Simulation summary

According to r2SCAN-L, Ag1 Ti1 Zn1 [P6̄m2, #187] (at the lattice parameters of HfAgZn) has a DOS near E_F (about ±0.2 eV) of 0.964 states/eV per atom and a mean carrier speed at the Fermi energy of 2.816 10⁵ m/s.
At the DFT (LDA) level, Au1 In2 Pd3 [Amm2, #38] (at the lattice parameters of AuAg₃In₂) shows a DOS near E_F (about ±0.2 eV) of 0.465 states/eV per atom.
At the HISS+SOC level, WMoSi [Pmmn] shows a DOS near E_F (about ±0.2 eV) of 0.272 states/eV per atom.
According to DFT-PBEsol, Ca1 Pd5 [P6/mmm, #191] has a DOS near E_F (about ±0.2 eV) of 0.864 states/eV per atom, a Hill-averaged shear modulus G_H of 60.72 GPa, a VRH Young's modulus of 158.8 GPa, an elastic constant C11 of 205.8 GPa, an elastic constant C12 of 94.41 GPa and an elastic constant C13 of 94.58 GPa.
At the vdW-DF3-opt2 level, H1 Ta1 [Cccm, #66] shows a DOS near E_F (about ±0.2 eV) of 0.238 states/eV per atom and a mean carrier speed at the Fermi energy of 6.613 10⁵ m/s.
According to DFT-HSE06, S1 Sb1 Sc2 [R3̄m, #166] has a DOS near E_F (about ±0.2 eV) of 0.379 states/eV per atom, a mean carrier speed at the Fermi energy of 5.743 10⁵ m/s, a Hill-averaged shear modulus G_H of 54.63 GPa, a VRH Young's modulus of 135.2 GPa, an elastic constant C11 of 146.6 GPa and an elastic constant C12 of 39.21 GPa.
According to PBEsol+SOC, MoPt3Al2 [P4/mmm] has a DOS near E_F (about ±0.2 eV) of 0.496 states/eV per atom.
At the PBEsol+SOC level, Mo1 Ta1 [Fd3̄m, #227] shows a DOS near E_F (about ±0.2 eV) of 0.675 states/eV per atom and a mean carrier speed at the Fermi energy of 6.937 10⁵ m/s.
At the mBEEF level, Mo3 Nb5 [P4/mmm, #123] (under an applied pressure of 3 GPa) shows a DOS near E_F (about ±0.2 eV) of 0.690 states/eV per atom.
According to LAK, Cu1 Li5 [P4/mmm, #123] has a DOS near E_F (about ±0.2 eV) of 0.394 states/eV per atom.
According to DFT-r2SCAN, N1 Si3 [P6₃22, #182] has a DOS near E_F (about ±0.2 eV) of 0.411 states/eV per atom.
According to HISS, Ca2YCu3 [P4/mmm] (on the lattice of Ca2YZn3) has a DOS near E_F (about ±0.2 eV) of 0.656 states/eV per atom.